Simulation summary

| Crystal | Symmetry | Case | Theory | Electron work function [eV] |
|---|---|---|---|---|
| CaBe13 | Fm-3c | (100) surface | DFT-r2SCAN | 3.40 |
| Pd2SrAs2 | P4/nmm, No. 129 | (100) surface plane | DFT-r2SCAN | 4.04 |